{"formula": "ordered Sn0.75Ge0.25S", "sg": "Pm, No. 6", "xc": "r2SCAN+rVV10", "E above hull [meV per atom]": 15, "atomization energy per atom [eV/atom]": 3.80, "D_calc [g/cc]": 4.89, "formation energy E_f calculated with spin–orbit coupling (SOC) [eV/atom]": -0.445}
{"formula": "Au3 Cl1 Cs6 H2", "sg": "C2/m, No. 12", "xc": "r2SCAN+rVV10", "avg. Bader vol. (Cs) [Å3]": 40.9, "avg. Bader vol. (Au) [Å3]": 49.1, "avg. Bader vol. (H) [Å3]": 22.6, "avg. Bader vol. (Cl) [Å3]": 37.8}